Computed values

| compound | symmetry | case | theory | remark | result |
|---|---|---|---|---|---|
| CdCoBr4 (cadmium cobalt bromide) | - | atomically thin sheet | DFT-LDA | - | workfunction 6.11 eV |
| (100) monoclinic intermetallic NiCu5 surface | C2/m | 6.1 Å thick | DFT (PBEsol) | - | surface energy γ 1.70 J/m2 |
| trigonal SnSi5C6 | P3m1 | - | PBE+D3(BJ) | - | calculated largest spacing between adjacent energy levels near the Fermi level 0.781 eV; calculated electronic gap between occupied and empty levels 0.781 eV |
| rhombohedral GeSb2Se4 | R3m | atomically thin sheet, number of layers: 1 | DFT (r2SCAN) | doubtful | IP 5.81 eV |
| (001) monoclinic intermetallic Ni3Al4 surface | C2/m | 13.6 Å thick | DFT (PBEsol) | - | mean nearest-neighbour (NN) spacing 2.379 angstrom; vertical distance between the film's topmost and bottommost nuclei 11.92 angstrom; shortest nearest-neighbor distance 2.333 angstrom |
| cubic PdSe2 | - | - | DFT-LDA | - | formation enthalpy -0.31 eV/atom |
| cubic IrSi (iridium silicide) | P2_13 | neutral silicon vacancy defect (Vac_Si), Ir-rich case, periodic cell with 32 atoms | DFT (PBEsol) | doubtful | energy of formation 1.18 eV |
| trigonal Hf2ZrSe6 (hafnium zirconium selenide) | P-31m | atomically thin sheet, 4-layer stack | r2SCAN+D3(BJ)-ATM | - | calculated electronic band gap 0.80 eV |
| (100) tetragonal ordered Ta0.5Nb0.5Te4 surface | P422 | 13.0 Å thick | DFT (PBE) | - | calculated electronic band gap 0.00 eV |
| trigonal PdTeSe | P3m1 | chlorine replacing selenium (Cl_Se), on 1 of 9 sublattice sites | PET-OMat-S (machine-learned potential) | - | substitution energy -0.37 eV |
| (100) tetragonal Li3PS4 surface | I-42m | 8.3 Å thick | PW91 | doubtful: it includes the strain energy of another functional's geometry | surface energy γ 0.46 J/m2 |
| trigonal intermetallic PtCu2 | P-3m1 | - | DFT (PBE) | - | atomic volume 13.4 Å3/atom |
| WSe2 (tungsten selenide) | - | atomically thin sheet | DFT (PBEsol) | - | IP 5.14 eV |
| Mg2Cd2I5Cl3 | - | atomically thin sheet | PW91 | - | E_vac − E_CBM 3.97 eV |
| In4As3P | Cm | - | DFT (PBE) | - | mass per unit volume 5.191 g cm⁻³; mean nearest-neighbour (NN) spacing 2.628 angstrom; cell length a 16.03 angstrom; unit cell dimension b 4.317 angstrom; c-axis lattice parameter 7.473 angstrom; lattice angle β of the conventional cell 117.8 deg |
| triclinic Cs3KTl4O4 (cesium potassium thallium oxide) | P1 | - | PBEsol+D3(BJ) | - | calculated electronic band gap 1.30 eV |
| monoclinic YTaSe6 (yttrium tantalum selenide) | Pm | atomically thin sheet, 2-layer stack | DFT-LDA | - | electronic DOS in a window of about ±0.2 eV centered on the Fermi energy 0.245 states/eV per atom |
| (110) body-centered cubic Li surface | - | 12.1 Å thick | DFT (PBE) | - | surface energy γ 0.50 J/m2 |
| (100) marcasite-type CuSe2 surface | - | 5.0 Å thick | PBE+D3(BJ) | - | workfunction 5.04 eV |
| orthorhombic Na9SbP2 | Immm | - | revPBE+D3 | - | formation enthalpy -0.36 eV/atom |
| orthorhombic intermetallic TiTaAgAl3 | Amm2 | neutral tantalum vacancy defect (Vac_Ta), 36-atom supercell, referenced to the pure elements | SevenNet-l3i5 (machine-learned potential) | - | energy of formation 0.33 eV |
| WP | P-6m2 | (11-20) surface, 6.4 Å film | DFT (PBEsol) | - | mean nearest-neighbour (NN) spacing 2.407 angstrom; vertical distance between the film's topmost and bottommost nuclei 5.182 angstrom; shortest nearest-neighbor distance 2.365 angstrom |
| monoclinic SrCaZn4P4 (strontium calcium zinc phosphide) | C2/m | - | PET-OMAD-S (machine-learned potential) | - | atomic volume 19.2 Å3/atom |
| (100) orthorhombic intermetallic CoFe surface | Cmmm | 5.6 Å thick | DFT (r2SCAN) | - | electronic DOS in a window of about ±0.2 eV centered on the Fermi energy 0.591 states/eV per atom; spin polarisation in the vicinity of the Fermi level -56.96 %; largest single-site spin moment (m_max) 3.134 Bohr magnetons |